{"formula": "pre-reaction complex of the gas-phase ligand exchange WOF4 + AlH(CH3)2 → WH(O)F3 + Al(CH3)2F", "case": "singlet spin state", "xc": "r²SCAN-D4//ωB97X-D3(BJ)", "remark": "not checked against measurements", "relative enthalpy at 298 K (vs. separated reactants) [kJ/mol]": -109.7}